[HSE06] substitutional N at the O site in a-InGaZnO with In:Ga:Zn = 3:1:2, at an O site originally bonded to Ga at 1.85 Å, Zn at 2.02 Å, Zn at 2.05 Å, In at 2.11 Å (remark: a learned potential made the glass; not checked against measurements, and a related check on crystals missed; one site in one model): O vacancy filling energy relative to ½N2 (q = 0 empty, q = -1 filled, EF at the CBM, negative if exothermic) = 1.05 eV, O vacancy filling energy relative to ½N2 (q = +2 empty, q = -1 filled, EF at the CBM, negative if exothermic) = 1.65 eV
[HISS] substitutional F at the O site in a-InGaZnO with In:Ga:Zn = 5:1:6, mean over sites (remark: a learned potential made the glass; not checked against measurements; the sites that gave a value needn't be typical): O vacancy filling energy relative to ½F2 (q = +2 empty, q = +1 filled, EF at the CBM, negative if exothermic) = -4.91 eV
[HSE06] F on O's site in amorphous In-Ga-Zn oxide (In:Ga:Zn = 1:1:2), at an O site originally bonded to Ga at 1.83 Å, Zn at 1.95 Å, Zn at 1.97 Å, Zn at 2.05 Å (remark: a learned potential made the glass; not checked against measurements; one site in one model): O vacancy filling energy relative to ½F2 (q = 0 empty, q = +1 filled, EF at the CBM, negative if exothermic) = -4.07 eV, O vacancy filling energy relative to ½F2 (q = +2 empty, q = +1 filled, EF at the CBM, negative if exothermic) = -4.88 eV
[HSE06] N on O's site in amorphous In-Ga oxide (In:Ga = 1:1), mean over 4 sites with 1 In + 2 Ga around the replaced O (remark: a learned potential made the glass; not checked against measurements, and a related check on crystals missed): O vacancy filling energy relative to ½N2 (q = +2 empty, q = -1 filled, EF at the CBM, negative if exothermic) = 0.49 eV
[r2SCAN] substitutional N at the O site in low-density amorphous InGaZnO4 (ρ = 5.53 g/cm³), at an O site originally bonded to Zn at 1.96 Å, In at 2.05 Å, In at 2.07 Å (remark: a learned potential made the glass; not checked against measurements, and a related check on crystals missed; one site in one model): O vacancy filling energy relative to ½N2 (q = 0 empty, q = -1 filled, EF at the CBM, negative if exothermic) = 0.54 eV, O vacancy filling energy relative to ½N2 (q = +2 empty, q = -1 filled, EF at the CBM, negative if exothermic) = 0.10 eV
[r2SCAN] F on O's site in amorphous In-Zn oxide (In:Zn = 1:1), at an O site originally bonded to Zn at 1.95 Å, In at 2.05 Å, In at 2.11 Å (remark: a learned potential made the glass; not checked against measurements; one site in one model): O vacancy filling energy relative to ½F2 (q = 0 empty, q = +1 filled, EF at the CBM, negative if exothermic) = -4.84 eV, O vacancy filling energy relative to ½F2 (q = +2 empty, q = +1 filled, EF at the CBM, negative if exothermic) = -4.34 eV
[HISS] fluorine substituting for oxygen in amorphous indium gallium oxide with In:Ga = 3:1, at an O site originally bonded to Ga at 1.93 Å, Ga at 1.93 Å, In at 2.13 Å (remark: a learned potential made the glass; not checked against measurements; one site in one model): O vacancy filling energy relative to ½F2 (q = 0 empty, q = +1 filled, EF at the CBM, negative if exothermic) = -4.62 eV, O vacancy filling energy relative to ½F2 (q = +2 empty, q = +1 filled, EF at the CBM, negative if exothermic) = -3.94 eV
[DD-PBE0] substitutional N at the O site in a-InGaZnO with In:Ga:Zn = 3:2:1, at an O site originally bonded to In at 2.08 Å, In at 2.13 Å, In at 2.27 Å (remark: a learned potential made the glass; not checked against measurements, and a related check on crystals missed; one site in one model): O vacancy filling energy relative to ½N2 (q = 0 empty, q = -1 filled, EF at the CBM, negative if exothermic) = 0.33 eV, O vacancy filling energy relative to ½N2 (q = +2 empty, q = -1 filled, EF at the CBM, negative if exothermic) = -0.97 eV
[HSE06 (relaxed in HSE06)] substitutional F at the O site in a-InGaZnO with In:Ga:Zn = 4:2:3, at an O site originally bonded to Zn at 1.94 Å, In at 2.12 Å, In at 2.24 Å, In at 2.28 Å (remark: a learned potential made the glass; not checked against measurements; one site in one model): O vacancy filling energy relative to ½F2 (q = 0 empty, q = +1 filled, EF at the CBM, negative if exothermic) = -4.44 eV, O vacancy filling energy relative to ½F2 (q = +2 empty, q = +1 filled, EF at the CBM, negative if exothermic) = -4.53 eV
[HSE06] fluorine substituting for oxygen in amorphous indium zinc oxide with In:Zn = 2:1, mean over sites (remark: a learned potential made the glass; not checked against measurements; the sites that gave a value needn't be typical): O vacancy filling energy relative to ½F2 (q = 0 empty, q = +1 filled, EF at the CBM, negative if exothermic) = -4.69 eV
[HSE06] fluorine substituting for oxygen in amorphous gallium zinc oxide with Ga:Zn = 1:5, at an O site originally bonded to Ga at 1.82 Å, Zn at 1.96 Å, Zn at 2.02 Å, Zn at 2.38 Å (remark: a learned potential made the glass; not checked against measurements; one site in one model): O vacancy filling energy relative to ½F2 (q = 0 empty, q = +1 filled, EF at the CBM, negative if exothermic) = -3.73 eV, O vacancy filling energy relative to ½F2 (q = +2 empty, q = +1 filled, EF at the CBM, negative if exothermic) = -5.23 eV
[HISS] F on O's site in amorphous In-Ga-Zn oxide (In:Ga:Zn = 1:3:2), at an O site originally bonded to Ga at 1.79 Å, Zn at 1.94 Å, Zn at 2.10 Å, In at 2.41 Å (remark: a learned potential made the glass; not checked against measurements; one site in one model): O vacancy filling energy relative to ½F2 (q = 0 empty, q = +1 filled, EF at the CBM, negative if exothermic) = -3.45 eV, O vacancy filling energy relative to ½F2 (q = +2 empty, q = +1 filled, EF at the CBM, negative if exothermic) = -5.78 eV
[DD-PBE0] N on O's site in amorphous In-Ga-Zn oxide (In:Ga:Zn = 2:1:3), at an O site originally bonded to Ga at 1.87 Å, Zn at 1.97 Å, Zn at 2.02 Å, Zn at 2.20 Å (remark: a learned potential made the glass; not checked against measurements, and a related check on crystals missed; one site in one model): O vacancy filling energy relative to ½N2 (q = 0 empty, q = -1 filled, EF at the CBM, negative if exothermic) = -0.06 eV, O vacancy filling energy relative to ½N2 (q = +2 empty, q = -1 filled, EF at the CBM, negative if exothermic) = 0.15 eV
[HISS] substitutional N at the O site in a-InGaZnO with In:Ga:Zn = 1:4:1, at an O site originally bonded to Ga at 1.91 Å, Zn at 1.92 Å, In at 2.44 Å (remark: a learned potential made the glass; not checked against measurements, and a related check on crystals missed; one site in one model): O vacancy filling energy relative to ½N2 (q = 0 empty, q = -1 filled, EF at the CBM, negative if exothermic) = -1.26 eV, O vacancy filling energy relative to ½N2 (q = +2 empty, q = -1 filled, EF at the CBM, negative if exothermic) = -1.51 eV
[r2SCAN] Cl on O's site in amorphous In-Ga-Zn oxide (In:Ga:Zn = 4:1:1), mean over sites (remark: a learned potential made the glass; not checked against measurements; the sites that gave a value needn't be typical): O vacancy filling energy relative to ½Cl2 (q = +2 empty, q = +1 filled, EF at the CBM, negative if exothermic) = -1.07 eV
[DD-PBE0] nitrogen substituting for oxygen in amorphous indium gallium oxide with In:Ga = 1:5, at an O site originally bonded to Ga at 1.85 Å, Ga at 1.90 Å, Ga at 1.91 Å (remark: a learned potential made the glass; not checked against measurements, and a related check on crystals missed; one site in one model): O vacancy filling energy relative to ½N2 (q = 0 empty, q = -1 filled, EF at the CBM, negative if exothermic) = -2.47 eV, O vacancy filling energy relative to ½N2 (q = +2 empty, q = -1 filled, EF at the CBM, negative if exothermic) = -4.01 eV
[r2SCAN] chlorine substituting for oxygen in amorphous indium zinc oxide with In:Zn = 5:1, at an O site originally bonded to Zn at 1.93 Å, In at 2.10 Å, In at 2.14 Å (remark: a learned potential made the glass; not checked against measurements; one site in one model): O vacancy filling energy relative to ½Cl2 (q = 0 empty, q = +1 filled, EF at the CBM, negative if exothermic) = -3.28 eV, O vacancy filling energy relative to ½Cl2 (q = +2 empty, q = +1 filled, EF at the CBM, negative if exothermic) = -1.53 eV
[HSE06] fluorine substituting for oxygen in amorphous indium gallium oxide with In:Ga = 1:2, mean over 4 sites with 2 In + 1 Ga around the replaced O (remark: a learned potential made the glass; not checked against measurements): O vacancy filling energy relative to ½F2 (q = 0 empty, q = +1 filled, EF at the CBM, negative if exothermic) = -3.83 eV, O vacancy filling energy relative to ½F2 (q = +2 empty, q = +1 filled, EF at the CBM, negative if exothermic) = -4.84 eV
[HISS] nitrogen substituting for oxygen in amorphous indium zinc oxide with In:Zn = 1:2, at an O site originally bonded to Zn at 1.95 Å, Zn at 2.03 Å, In at 2.12 Å, In at 2.51 Å (remark: a learned potential made the glass; not checked against measurements, and a related check on crystals missed; one site in one model): O vacancy filling energy relative to ½N2 (q = 0 empty, q = -1 filled, EF at the CBM, negative if exothermic) = 0.75 eV, O vacancy filling energy relative to ½N2 (q = +2 empty, q = -1 filled, EF at the CBM, negative if exothermic) = 0.40 eV
[HSE06] N on O's site in amorphous In2O3, at an O site originally bonded to In at 2.12 Å, In at 2.12 Å, In at 2.18 Å, In at 2.25 Å (remark: a learned potential made the glass; not checked against measurements, and a related check on crystals missed; one site in one model): O vacancy filling energy relative to ½N2 (q = 0 empty, q = -1 filled, EF at the CBM, negative if exothermic) = 0.40 eV, O vacancy filling energy relative to ½N2 (q = +2 empty, q = -1 filled, EF at the CBM, negative if exothermic) = 1.11 eV
[DD-PBE0] substitutional Cl at the O site in a-InGaZnO with In:Ga:Zn = 2:3:1, at an O site originally bonded to Ga at 1.84 Å, Ga at 1.85 Å, In at 2.16 Å (remark: a learned potential made the glass; not checked against measurements; one site in one model): O vacancy filling energy relative to ½Cl2 (q = 0 empty, q = +1 filled, EF at the CBM, negative if exothermic) = -1.50 eV, O vacancy filling energy relative to ½Cl2 (q = +2 empty, q = +1 filled, EF at the CBM, negative if exothermic) = -2.76 eV
[HSE06 (relaxed in HSE06)] fluorine substituting for oxygen in amorphous gallium zinc oxide with Ga:Zn = 1:1, at an O site originally bonded to Ga at 1.88 Å, Ga at 1.88 Å, Ga at 1.97 Å (remark: a learned potential made the glass; not checked against measurements; one site in one model): O vacancy filling energy relative to ½F2 (q = 0 empty, q = +1 filled, EF at the CBM, negative if exothermic) = -3.72 eV, O vacancy filling energy relative to ½F2 (q = +2 empty, q = +1 filled, EF at the CBM, negative if exothermic) = -4.77 eV
[DD-PBE0] substitutional Cl at the O site in a-InGaZnO with In:Ga:Zn = 1:3:6, at an O site originally bonded to Ga at 1.82 Å, Zn at 1.87 Å, Zn at 1.94 Å (remark: a learned potential made the glass; not checked against measurements; one site in one model): O vacancy filling energy relative to ½Cl2 (q = 0 empty, q = +1 filled, EF at the CBM, negative if exothermic) = -0.47 eV, O vacancy filling energy relative to ½Cl2 (q = +2 empty, q = +1 filled, EF at the CBM, negative if exothermic) = -2.54 eV
[DD-PBE0] N on O's site in amorphous In-Ga-Zn oxide (In:Ga:Zn = 1:2:1), at an O site originally bonded to Ga at 1.82 Å, Ga at 1.90 Å, In at 2.20 Å (remark: a learned potential made the glass; not checked against measurements, and a related check on crystals missed; one site in one model): O vacancy filling energy relative to ½N2 (q = 0 empty, q = -1 filled, EF at the CBM, negative if exothermic) = -0.38 eV, O vacancy filling energy relative to ½N2 (q = +2 empty, q = -1 filled, EF at the CBM, negative if exothermic) = -1.28 eV
[r2SCAN] fluorine substituting for oxygen in amorphous indium gallium oxide with In:Ga = 2:1, at an O site originally bonded to Ga at 1.92 Å, Ga at 1.93 Å, In at 2.12 Å, In at 2.17 Å (remark: a learned potential made the glass; not checked against measurements; one site in one model): O vacancy filling energy relative to ½F2 (q = 0 empty, q = +1 filled, EF at the CBM, negative if exothermic) = -5.29 eV, O vacancy filling energy relative to ½F2 (q = +2 empty, q = +1 filled, EF at the CBM, negative if exothermic) = -4.41 eV
[DD-PBE0] N on O's site in amorphous In-Zn oxide (In:Zn = 1:5), at an O site originally bonded to Zn at 1.93 Å, Zn at 1.99 Å, Zn at 2.04 Å, Zn at 2.07 Å (remark: a learned potential made the glass; not checked against measurements, and a related check on crystals missed; one site in one model): O vacancy filling energy relative to ½N2 (q = 0 empty, q = -1 filled, EF at the CBM, negative if exothermic) = 0.60 eV, O vacancy filling energy relative to ½N2 (q = +2 empty, q = -1 filled, EF at the CBM, negative if exothermic) = 0.86 eV
[HSE06 (relaxed in HSE06)] substitutional chlorine impurity (Cl_O) in amorphous Ga2O3, at an O site originally bonded to Ga at 1.81 Å, Ga at 1.89 Å, Ga at 1.90 Å (remark: a learned potential made the glass; not checked against measurements; one site in one model): O vacancy filling energy relative to ½Cl2 (q = 0 empty, q = +1 filled, EF at the CBM, negative if exothermic) = -0.11 eV, O vacancy filling energy relative to ½Cl2 (q = +2 empty, q = +1 filled, EF at the CBM, negative if exothermic) = -3.20 eV
[DD-PBE0] nitrogen substituting for oxygen in amorphous gallium zinc oxide with Ga:Zn = 5:1, at an O site originally bonded to Ga at 1.83 Å, Ga at 1.84 Å, Ga at 1.92 Å (remark: a learned potential made the glass; not checked against measurements, and a related check on crystals missed; one site in one model): O vacancy filling energy relative to ½N2 (q = 0 empty, q = -1 filled, EF at the CBM, negative if exothermic) = -1.29 eV, O vacancy filling energy relative to ½N2 (q = +2 empty, q = -1 filled, EF at the CBM, negative if exothermic) = -4.93 eV
[HISS] substitutional N at the O site in a-InGaZnO with In:Ga:Zn = 2:1:1, at an O site originally bonded to In at 2.02 Å, In at 2.06 Å, In at 2.12 Å (remark: a learned potential made the glass; not checked against measurements, and a related check on crystals missed; one site in one model): O vacancy filling energy relative to ½N2 (q = 0 empty, q = -1 filled, EF at the CBM, negative if exothermic) = 1.07 eV, O vacancy filling energy relative to ½N2 (q = +2 empty, q = -1 filled, EF at the CBM, negative if exothermic) = 0.01 eV
[HSE06] substitutional F at the O site in a-InGaZnO with In:Ga:Zn = 1:1:4, at an O site originally bonded to Ga at 1.84 Å, Zn at 1.99 Å, In at 2.18 Å, Zn at 2.25 Å (remark: a learned potential made the glass; not checked against measurements; one site in one model): O vacancy filling energy relative to ½F2 (q = 0 empty, q = +1 filled, EF at the CBM, negative if exothermic) = -4.35 eV, O vacancy filling energy relative to ½F2 (q = +2 empty, q = +1 filled, EF at the CBM, negative if exothermic) = -4.77 eV
[HSE06 (relaxed in HSE06)] fluorine substituting for oxygen in amorphous gallium zinc oxide with Ga:Zn = 1:2, at an O site originally bonded to Zn at 1.95 Å, Zn at 1.97 Å, Zn at 2.00 Å, Zn at 2.02 Å (remark: a learned potential made the glass; not checked against measurements; one site in one model): O vacancy filling energy relative to ½F2 (q = 0 empty, q = +1 filled, EF at the CBM, negative if exothermic) = -4.39 eV, O vacancy filling energy relative to ½F2 (q = +2 empty, q = +1 filled, EF at the CBM, negative if exothermic) = -4.91 eV